Simulation summary

compound & symmetry & functional & in-plane effective mass of holes [m₀] & density of states effective mass of holes [m₀] & effective density of states for holes at room temperature [per cm³] & spacing between the uppermost valence band and the next one of like spin [eV] & magnitude of the VBM offset between spin channels [eV] \\
\hline
UGaI₄ & No. 12 & r2SCAN+rVV10 & 4.8 & 7.2 & 4.8e+20 & 0.00 & 0.91 \\